{"formula": "(0001)-oriented trigonal Fr2ThI6 surface", "sg": "P-3m1", "case": "13.7 Å thin film", "xc": "r2SCAN+D3(BJ)-ATM", "ionization potential [eV]": 6.12}
{"formula": "(100)-oriented orthorhombic RbNa2Bi surface", "sg": "Pmmn", "case": "10.9 Å thin film", "xc": "vdW-DF", "ionization potential [eV]": 2.67}
{"formula": "(100)-oriented orthorhombic MgHgTe2 surface", "sg": "Pmn21", "case": "4.6 Å thin film", "xc": "HSE06", "ionization potential [eV]": 5.92}
{"formula": "MgCuAs", "case": "(11-20)-oriented film, ~8 Å thick, indexed on the ordered crystal's axes, outermost Mg replaced by Zn", "xc": "PBEsol", "ionization potential [eV]": 4.57}
{"formula": "(110)-oriented tetragonal Pb2Sn2S3Se surface", "sg": "P4mm", "case": "11.7 Å thin film", "xc": "HSE06", "ionization potential [eV]": 4.70}
{"formula": "(100)-oriented tetragonal Mg3Hg2Se5 surface", "sg": "I-4m2", "case": "8.5 Å thin film", "xc": "HSE06", "ionization potential [eV]": 6.08}
{"formula": "triclinic CaSb2F12", "sg": "P-1", "case": "2D form, 1 layer thick", "xc": "HSE06+D3", "ionization potential [eV]": 12.56}
{"formula": "(11-20)-oriented trigonal Cs2PtF6 surface", "sg": "P-3m1", "case": "12.4 Å thin film", "xc": "PBEsol", "ionization potential [eV]": 6.02}